the gas-phase dissociative electron attachment e⁻ + GaCl2(iPr-amd) → GaCl2⁻ + iPr-amd, iPr-amd: N,N'-diisopropylacetamidinato by r2SCAN-D4//ωB97X-D3(BJ) (remark: not checked against measurements) -> 0 K thermochemical limit for the reaction 1.12 eV
gas-phase ion-pair formation e⁻ + CoCp(CO)(py) → CoCp(CO)⁻ + pyridine⁺ + e⁻, py: pyridine by ωB97M-V//ωB97X-D3(BJ) (remark: not checked against measurements; a ground state's spin is unsure; spin-contaminated) -> 0 K thermochemical limit for the reaction 8.94 eV
gas-phase ion-pair formation e⁻ + Ge(NH2)(dmamp) → Ge(dmamp)⁺ + NH2⁻ + e⁻, dmamp: 1-dimethylamino-2-methyl-2-propoxo by B2GP-PLYP-D3(BJ)//ωB97X-D3(BJ) (remark: not checked against measurements) -> 0 K thermochemical limit for the reaction 7.92 eV
gas-phase dissociative ionization e⁻ + Fe(chd)(CO)3 → Fe(chd)(CO)2⁺ + CO + 2 e⁻, chd: 1,3-cyclohexadiene by PBE0-D3(BJ)//ωB97X-D3(BJ) (remark: not checked against measurements; the double hybrid and the other functionals disagree) -> 0 K thermochemical limit for the reaction 8.22 eV
gas-phase dissociative ionization e⁻ + Y(NH2)(OiPr)2 → Y(NH2)(OiPr)⁺ + OiPr + 2 e⁻ by ωB97M-V//ωB97X-D3(BJ) (remark: not checked against measurements) -> 0 K thermochemical limit for the reaction 10.27 eV
gas-phase dissociative electron attachment e⁻ + MgCp(iPr) → MgCp⁻ + iPr by CCSD(T)//ωB97X-D3(BJ) (remark: not checked against measurements) -> 0 K thermochemical limit for the reaction 1.32 eV
gas-phase dissociative electron attachment e⁻ + CoCp(CO)(CNMe) → CoCp(CO) + CNMe⁻ (as loosely held pieces), CNMe: methyl isocyanide by B2GP-PLYP-D3(BJ)//ωB97X-D3(BJ) (remark: not checked against measurements; the double hybrid and the other functionals disagree) -> 0 K thermochemical limit for the reaction 2.66 eV
gas-phase dissociative ionization e⁻ + SiMe3(OtBu) → SiMe2(OtBu)⁺ + CH3 + 2 e⁻ by CCSD(T)//ωB97X-D3(BJ) (remark: not checked against measurements) -> 0 K thermochemical limit for the reaction 9.72 eV
gas-phase dissociative electron attachment e⁻ + BCpMe2 → BCpMe + CH3⁻ by B2GP-PLYP-D3(BJ)//ωB97X-D3(BJ) (remark: not checked against measurements) -> 0 K thermochemical limit for the reaction 4.14 eV
gas-phase dissociative ionization e⁻ + ScCl3(PMe3) → ScCl2(PMe3)⁺ + Cl + 2 e⁻ by B2GP-PLYP-D3(BJ)//ωB97X-D3(BJ) (remark: not checked against measurements) -> 0 K thermochemical limit for the reaction 11.22 eV
the gas-phase dissociative ionization e⁻ + Cu(acac)(C2Me2) → Cu(C2Me2) + acac⁺ (rearranged) + 2 e⁻, C2Me2: 2-butyne, acac: acetylacetonato by PBE0-D3(BJ)//ωB97X-D3(BJ) (remark: not checked against measurements) -> 0 K thermochemical limit for the reaction 12.86 eV
gas-phase dissociative ionization e⁻ + Ga(SiMe3)Cl2 → GaCl2 + SiMe3⁺ + 2 e⁻ by CCSD(T)//ωB97X-D3(BJ) (remark: not checked against measurements) -> 0 K thermochemical limit for the reaction 9.45 eV
the gas-phase dissociative ionization e⁻ + Zr(OMe)4(OMe2) → Zr(OMe)3(OMe2) + OCH3⁺ (rearranged) + 2 e⁻ by ωB97M-V//ωB97X-D3(BJ) (remark: not checked against measurements) -> 0 K thermochemical limit for the reaction 12.00 eV
gas-phase DEA reaction ZrCl₃(NCO) + e⁻ → ZrCl₂(NCO)⁻ + Cl by CCSD(T)//ωB97X-D3(BJ) (remark: not checked against measurements; a ground state's spin is unsure) -> 0 K thermochemical limit for the reaction 3.48 eV
the gas-phase ion-pair formation e⁻ + CoCp(CO)(thf) → Co(CO)(thf)⁺ + Cp⁻ + e⁻, thf: tetrahydrofuran by PBE0-D3(BJ)//ωB97X-D3(BJ) (remark: not checked against measurements; the double hybrid and the other functionals disagree; a ground state's spin is unsure) -> 0 K thermochemical limit for the reaction 6.84 eV
MoO₂Cl(thf)⁻/MoO₂Cl₂(thf) DEA channel (gas phase, Cl atom loss, product anion as loosely associated fragments), thf: tetrahydrofuran by r2SCAN-D4//ωB97X-D3(BJ) (remark: not checked against measurements; a ground state's spin is unsure) -> 0 K thermochemical limit for the reaction 2.25 eV